Calculated properties

Q: What does DFT-r2SCAN give for beta-MgMoO4 (remark: doubtful: two programs disagree under PBEsol)?
A: The optical constant k at λ = 193 nm is 0.683.

Task: estimate the rev-vdW-DF2 result for hexagonal graphite (C) (remark: doubtful).
Answer: optical constant k at λ = 193 nm 0.460